Computed values

At the rev-vdW-DF2 with spin-orbit coupling level, a bilayer of MoSSe (Se-Mo-S from the bottom) on MoSSe (S-Mo-Se from the bottom) in AbA BcB stacking (sites lettered from the bottom, anions in capitals, doped by two symmetric gates, carriers at 300 K, atoms held fixed) (remark: not checked against measurements) shows a fraction of carriers in layer 1 from the bottom at an electron density of 0.3×10¹³ cm⁻² of 0.56, a fraction of carriers in layer 2 from the bottom at an electron density of 0.3×10¹³ cm⁻² of 0.44, a fraction of carriers in layer 1 from the bottom at an electron density of 1×10¹³ cm⁻² of 0.56, a fraction of carriers in layer 2 from the bottom at an electron density of 1×10¹³ cm⁻² of 0.44, a fraction of carriers in layer 1 from the bottom at an electron density of 3×10¹³ cm⁻² of 0.55 and a fraction of carriers in layer 2 from the bottom at an electron density of 3×10¹³ cm⁻² of 0.45.

According to rev-vdW-DF2 with spin-orbit coupling, the AbA BcB stacking state of parallel-aligned bilayer H-MoTe2 (anions in capital letters, lowest plane first, gate-doped equally from both sides, carrier distribution at 300 K, atoms not allowed to move) (remark: not checked against measurements) has a fraction of carriers in layer 1 from the bottom at an electron density of 0.3×10¹³ cm⁻² of 0.61, a fraction of carriers in layer 2 from the bottom at an electron density of 0.3×10¹³ cm⁻² of 0.39, a fraction of carriers in layer 1 from the bottom at an electron density of 1×10¹³ cm⁻² of 0.60, a fraction of carriers in layer 2 from the bottom at an electron density of 1×10¹³ cm⁻² of 0.40, a fraction of carriers in layer 1 from the bottom at an electron density of 3×10¹³ cm⁻² of 0.58 and a fraction of carriers in layer 2 from the bottom at an electron density of 3×10¹³ cm⁻² of 0.42.

At the rev-vdW-DF2 with spin-orbit coupling level, a 0°-aligned MoS2/MoS2 bilayer (bottom layer AbA, top layer BcB) (anions in capital letters, lowest plane first, gate-doped equally from both sides, carrier distribution at 300 K, atoms not allowed to move) (remark: not checked against measurements) shows a fraction of carriers in layer 1 from the bottom at an electron density of 0.3×10¹³ cm⁻² of 0.64, a fraction of carriers in layer 2 from the bottom at an electron density of 0.3×10¹³ cm⁻² of 0.36, a fraction of carriers in layer 1 from the bottom at an electron density of 1×10¹³ cm⁻² of 0.62, a fraction of carriers in layer 2 from the bottom at an electron density of 1×10¹³ cm⁻² of 0.38, a fraction of carriers in layer 1 from the bottom at an electron density of 3×10¹³ cm⁻² of 0.58 and a fraction of carriers in layer 2 from the bottom at an electron density of 3×10¹³ cm⁻² of 0.42.

At the LDA level, AbBcA BaCcB-stacked bilayer In2S3 (α-In2Se3 structure) with the tetrahedral sides facing outward (anions in capital letters, lowest plane first, gate-doped equally from both sides, carrier distribution at 300 K, atoms not allowed to move) (remark: not checked against measurements) shows a fraction of carriers in layer 1 from the bottom at an electron density of 0.3×10¹³ cm⁻² of 0.49, a fraction of carriers in layer 2 from the bottom at an electron density of 0.3×10¹³ cm⁻² of 0.51, a fraction of carriers in layer 1 from the bottom at an electron density of 1×10¹³ cm⁻² of 0.49, a fraction of carriers in layer 2 from the bottom at an electron density of 1×10¹³ cm⁻² of 0.51, a fraction of carriers in layer 1 from the bottom at an electron density of 3×10¹³ cm⁻² of 0.49 and a fraction of carriers in layer 2 from the bottom at an electron density of 3×10¹³ cm⁻² of 0.51.

At the rev-vdW-DF2 with spin-orbit coupling level, R-type (parallel) bilayer GaSe with the stacking sequence AbbA BccB (anions in capital letters, lowest plane first, gate-doped equally from both sides, carrier distribution at 300 K, atoms not allowed to move) (remark: not checked against measurements) shows a fraction of carriers in layer 1 from the bottom at an electron density of 0.3×10¹³ cm⁻² of 0.50, a fraction of carriers in layer 2 from the bottom at an electron density of 0.3×10¹³ cm⁻² of 0.50, a fraction of carriers in layer 1 from the bottom at an electron density of 1×10¹³ cm⁻² of 0.51, a fraction of carriers in layer 2 from the bottom at an electron density of 1×10¹³ cm⁻² of 0.49, a fraction of carriers in layer 1 from the bottom at an electron density of 3×10¹³ cm⁻² of 0.52 and a fraction of carriers in layer 2 from the bottom at an electron density of 3×10¹³ cm⁻² of 0.48.

At the LDA level, an AbA BcB CaC AbA homostructure of 4 WS2 monolayers (anions in capital letters, lowest plane first, gate-doped equally from both sides, carrier distribution at 300 K, atoms not allowed to move) (remark: not checked against measurements) shows a fraction of carriers in layer 1 from the bottom at an electron density of 0.3×10¹³ cm⁻² of 0.35, a fraction of carriers in layer 2 from the bottom at an electron density of 0.3×10¹³ cm⁻² of 0.40, a fraction of carriers in layer 3 from the bottom at an electron density of 0.3×10¹³ cm⁻² of 0.20, a fraction of carriers in layer 4 from the bottom at an electron density of 0.3×10¹³ cm⁻² of 0.05, a fraction of carriers in layer 1 from the bottom at an electron density of 1×10¹³ cm⁻² of 0.34 and a fraction of carriers in layer 2 from the bottom at an electron density of 1×10¹³ cm⁻² of 0.38.

At the LDA level, the AbC/AcB structure of antiparallel (AP) bilayer PtS2 (anions in capital letters, lowest plane first, gate-doped equally from both sides, carrier distribution at 300 K, atoms not allowed to move) (remark: not checked against measurements) shows a fraction of carriers in layer 1 from the bottom at an electron density of 0.3×10¹³ cm⁻² of 0.40, a fraction of carriers in layer 2 from the bottom at an electron density of 0.3×10¹³ cm⁻² of 0.60, a fraction of carriers in layer 1 from the bottom at an electron density of 1×10¹³ cm⁻² of 0.40, a fraction of carriers in layer 2 from the bottom at an electron density of 1×10¹³ cm⁻² of 0.60, a fraction of carriers in layer 1 from the bottom at an electron density of 3×10¹³ cm⁻² of 0.41 and a fraction of carriers in layer 2 from the bottom at an electron density of 3×10¹³ cm⁻² of 0.59.

At the r2SCAN+rVV10 level, a parallel bilayer of WSi2N4 in AbBcBbA BcCaCcB stacking (sites lettered from the bottom, anions in capitals, doped by two symmetric gates, carriers at 300 K, atoms held fixed) (remark: not checked against measurements) shows a fraction of carriers in layer 1 from the bottom at an electron density of 0.3×10¹³ cm⁻² of 0.06, a fraction of carriers in layer 2 from the bottom at an electron density of 0.3×10¹³ cm⁻² of 0.94, a fraction of carriers in layer 1 from the bottom at an electron density of 1×10¹³ cm⁻² of 0.27, a fraction of carriers in layer 2 from the bottom at an electron density of 1×10¹³ cm⁻² of 0.73, a fraction of carriers in layer 1 from the bottom at an electron density of 3×10¹³ cm⁻² of 0.41 and a fraction of carriers in layer 2 from the bottom at an electron density of 3×10¹³ cm⁻² of 0.59.

At the r2SCAN+rVV10 level, a 0°-aligned MoSe2/MoSe2 bilayer (bottom layer AbA, top layer BcB) (anions in capital letters, lowest plane first, gate-doped equally from both sides, carrier distribution at 300 K, atoms not allowed to move) (remark: not checked against measurements) shows a fraction of carriers in layer 1 from the bottom at an electron density of 0.3×10¹³ cm⁻² of 0.66, a fraction of carriers in layer 2 from the bottom at an electron density of 0.3×10¹³ cm⁻² of 0.34, a fraction of carriers in layer 1 from the bottom at an electron density of 1×10¹³ cm⁻² of 0.61, a fraction of carriers in layer 2 from the bottom at an electron density of 1×10¹³ cm⁻² of 0.39, a fraction of carriers in layer 1 from the bottom at an electron density of 3×10¹³ cm⁻² of 0.56 and a fraction of carriers in layer 2 from the bottom at an electron density of 3×10¹³ cm⁻² of 0.44.

According to rev-vdW-DF2 with spin-orbit coupling, a 0°-aligned WSe2/WSe2 bilayer (bottom layer AbA, top layer BcB) (anions in capital letters, lowest plane first, gate-doped equally from both sides, carrier distribution at 300 K, atoms not allowed to move) (remark: not checked against measurements) has a fraction of carriers in layer 1 from the bottom at an electron density of 0.3×10¹³ cm⁻² of 0.60, a fraction of carriers in layer 2 from the bottom at an electron density of 0.3×10¹³ cm⁻² of 0.40, a fraction of carriers in layer 1 from the bottom at an electron density of 1×10¹³ cm⁻² of 0.59, a fraction of carriers in layer 2 from the bottom at an electron density of 1×10¹³ cm⁻² of 0.41, a fraction of carriers in layer 1 from the bottom at an electron density of 3×10¹³ cm⁻² of 0.57 and a fraction of carriers in layer 2 from the bottom at an electron density of 3×10¹³ cm⁻² of 0.43.

At the r2SCAN+rVV10 level, a 4-layer stack of InSe in AbbA BccB AbbA BccB stacking (anions in capital letters, lowest plane first, gate-doped equally from both sides, carrier distribution at 300 K, atoms not allowed to move) (remark: not checked against measurements) shows a fraction of carriers in layer 1 from the bottom at an electron density of 0.3×10¹³ cm⁻² of 0.20, a fraction of carriers in layer 2 from the bottom at an electron density of 0.3×10¹³ cm⁻² of 0.31, a fraction of carriers in layer 3 from the bottom at an electron density of 0.3×10¹³ cm⁻² of 0.29, a fraction of carriers in layer 4 from the bottom at an electron density of 0.3×10¹³ cm⁻² of 0.20, a fraction of carriers in layer 1 from the bottom at an electron density of 1×10¹³ cm⁻² of 0.21 and a fraction of carriers in layer 2 from the bottom at an electron density of 1×10¹³ cm⁻² of 0.29.

At the r2SCAN+rVV10 level, the AbC/AcB structure of antiparallel (AP) bilayer HfSe2 (anions in capital letters, lowest plane first, gate-doped equally from both sides, carrier distribution at 300 K, atoms not allowed to move) (remark: not checked against measurements) shows a fraction of carriers in layer 1 from the bottom at an electron density of 0.3×10¹³ cm⁻² of 0.22, a fraction of carriers in layer 2 from the bottom at an electron density of 0.3×10¹³ cm⁻² of 0.78, a fraction of carriers in layer 1 from the bottom at an electron density of 1×10¹³ cm⁻² of 0.34, a fraction of carriers in layer 2 from the bottom at an electron density of 1×10¹³ cm⁻² of 0.66, a fraction of carriers in layer 1 from the bottom at an electron density of 3×10¹³ cm⁻² of 0.43 and a fraction of carriers in layer 2 from the bottom at an electron density of 3×10¹³ cm⁻² of 0.57.

According to LDA, 1L-MoSe2 on 1L-WSe2 (R-type, AbA CaC) (stacking listed bottom to top, anions in uppercase, strained to a common in-plane lattice constant, symmetric dual-gate doping, electronic temperature 300 K, fixed atomic positions) (remark: not checked against measurements) has a fraction of carriers in layer 1 from the bottom at an electron density of 0.3×10¹³ cm⁻² of 0.24, a fraction of carriers in layer 2 from the bottom at an electron density of 0.3×10¹³ cm⁻² of 0.76, a fraction of carriers in layer 1 from the bottom at an electron density of 1×10¹³ cm⁻² of 0.25, a fraction of carriers in layer 2 from the bottom at an electron density of 1×10¹³ cm⁻² of 0.75, a fraction of carriers in layer 1 from the bottom at an electron density of 3×10¹³ cm⁻² of 0.28 and a fraction of carriers in layer 2 from the bottom at an electron density of 3×10¹³ cm⁻² of 0.72.